{"compound": "MgO", "space_group": "Fm-3m", "system": "Ga on Mg's site, charge 0, spin 1/2, about Oh symmetry, nucleus: Mg with 6 O at 2.10 to 2.11 Å, 5.16 Å from the atom with the most spin, mean of 24 alike", "method": "PBEsol on HSE06 geometries", "remark": "this charge is never the stable one; the isotropic part lacks core polarization", "A_iso(²⁵Mg) [MHz]": -1.22, "anisotropic ²⁵Mg hyperfine coupling constant b (A∥ = a + 2b) [MHz]": -0.03}